## CuAu2AsSe4 (space group I-42m)
MACE-MPA-0 (machine-learned potential) results
remark: doubtful: the cell and its end members may not have kept one structure
mixing energy relative to Cu3AsSe4 and Au3AsSe4 in the I-42m structure: 7.126 meV/atom